At the ωB97M-V//r2SCAN+rVV10 level, HfI$_{4}$ on fluorinated α-Al$_{2}$O$_{3}$(0001), bridging F density 15.3 × 10¹⁴ cm⁻² (molecular adsorption, coverage 0.73 nm⁻²) (remark: not checked against measurements) shows an adsorption energy (negative if bound) of -0.53 eV. At the ωB97M-V/SMD//B3LYP-D4 with no outer waters level, aqueous [PbF4]²⁻ (seesaw, singlet) shows a lowest Wiberg bond order from Pb to F of 0.29 and a highest Wiberg bond order from Pb to F of 0.39. According to rev-vdW-DF2, one Al atom on free-standing monolayer 1H-NbS2 with one S vacancy in the upper face (where it lands from above) has a Bader charge of Al of 1.07 e, a Hirshfeld moment of Al of 0.00 μB, a net spin moment of 0 μB, a shortest Al-S distance of 2.29 Å and a shortest Al-Nb distance of 2.71 Å. According to RPBE on r2SCAN geometries, 1/3[11$\bar{2}$$\bar{3}$](01$\bar{1}$1) slip in HfB$_{2}$ (hafnium diboride) in P6/mmm, No. 191 (glide plane in the 1.43 Å interlayer gap) (remark: not checked against measurements) has a unstable stacking fault energy (relaxed only along the normal) of 4040 mJ/m².